Within HSE06 ΔSCF on r²SCAN+rVV10 geometries, a surface Si atom (bonded to 4 Si, and to Ti of the adsorbate; 1.6 Å below the adsorbate-free surface's top heavy atom) beside reacted TiI4 (split into I3Ti (on Si) and I (on Si)) on unpassivated silicon (100) in the p(2×2) tilted-dimer structure (adsorbed at an areal density of 0.85/nm²) (remark: its lab check passed, but had no case like this; other products may be lower) is found to have a Si 2p3/2 core-level binding energy (CLBE, from the surface's pre-adsorption vacuum level, aligned to one measured peak) of 104.28 eV and a Si 2p3/2 core-level shift with respect to the substrate line of -0.01 eV. A surface Si atom (bonded to 4 N; 2.8 Å below the surface's top heavy atom; one of 9 alike) of (0001) face of beta-Si3N4 bearing 6.0 OH and 6.0 NH species per square nanometre was studied in PBEsol ΔSCF on r²SCAN+rVV10 geometries (remark: its lab check passed, but had no case like this; the surface is metastable, as it has a lower form), where its Si 2p3/2 binding energy (referenced to the vacuum level, calibrated to one measured line) equals 107.08 eV. Within HSE06 ΔSCF on r²SCAN+rVV10 geometries, a Si atom (bonded to N and 3 C) of intact adsorbed trimethyl(pyrrolidino)silane on hydroxylated monoclinic HfO2(-111) surface (2.3 terminal OH/nm², 2.3 bridging OH/nm²) (adsorbed at an areal density of 0.76/nm²) (remark: its lab check passed, but had no case like this) is found to have a Si 2p3/2 core-level binding energy (CLBE, from the surface's pre-adsorption vacuum level, aligned to one measured peak) of 105.95 eV. Within HSE06 ΔSCF on r²SCAN+rVV10 geometries, a Si atom (in H4NSi; bonded to 2 H and N, and to O of the surface) of the adsorbed product of the step O-SiH2(NEt2)* + NH3 → O-SiH2(NH2)* + HNEt2 (earlier: SiH2(NEt2)2 binds at O-H and loses NEt2 as HNEt2) on α-cristobalite SiO2(101) with 4.9 single silanols per nm² (coverage 0.61 per nm²) (remark: its lab check passed, but had no case like this; the product may have lower forms) is found to have a Si 2p3/2 core-level binding energy (CLBE, from the surface's pre-adsorption vacuum level, aligned to one measured peak) of 107.71 eV and a Si 2p3/2 core-level shift with respect to the substrate line of -0.98 eV. Within r²SCAN ΔSCF on r²SCAN+rVV10 geometries, a Si atom (bonded to 2 F, and to Co and Si of the surface) of intact adsorbed SiF2 on clean Si-Co-Si trilayer-terminated CoSi2(111) (adsorbed at an areal density of 0.91/nm²) (remark: its lab check passed, but had no case like this) is found to have a Si 2p3/2 core-level binding energy (CLBE, Fermi-level reference, aligned to one measured peak) of 101.12 eV, a Si 2p3/2 core-level shift with respect to the substrate line of 1.73 eV, an initial-state part of BE(Si 2p3/2) − BE(substrate Si 2p3/2) of 1.19 eV and a final-state contribution to the Si 2p3/2 core-level shift relative to the substrate peak of 0.54 eV. A surface Si atom (bonded to 4 Ni and Si, and to P of the adsorbate; 0.1 Å above the adsorbate-free surface's top heavy atom; one of 2 alike) beside reacted PH3 (split into PH2 (on Si) and H (on Si)) on clean NiSi(010) surface (indexed in Pnma with b as the shortest axis) (adsorbed at an areal density of 0.89/nm²) was studied in r²SCAN ΔSCF on r²SCAN+rVV10 geometries (remark: its lab check passed, but had no case like this; the thin slab distorts; the surface is metastable, as it has a lower form; other products may be lower), where its Si 2p3/2 core-level binding energy (CLBE, Fermi-level reference, aligned to one measured peak) equals 99.48 eV, its Si 2p3/2 core-level shift with respect to the substrate line equals -0.09 eV, its initial-state part of BE(Si 2p3/2) − BE(substrate Si 2p3/2) equals -0.11 eV and its final-state contribution to the Si 2p3/2 core-level shift relative to the substrate peak equals 0.02 eV. Within r²SCAN ΔSCF on r²SCAN+rVV10 geometries, a Si atom (bonded to N and 3 C; one of 2 alike) of intact adsorbed SiMe3(NHSiMe3) on TiSi2(001) (Strukturbericht C54, clean surface) (adsorbed at an areal density of 0.64/nm²) (remark: its lab check passed, but had no case like this; the thin slab distorts; the surface is metastable, as it has a lower form; a bond of the surface opens; the hole is probably overscreened in this small cell) is found to have a Si 2p3/2 core-level binding energy (CLBE, Fermi-level reference, aligned to one measured peak) of 101.70 eV, a Si 2p3/2 core-level shift with respect to the substrate line of 2.73 eV and a final-state contribution to the Si 2p3/2 core-level shift relative to the substrate peak of 2.10 eV.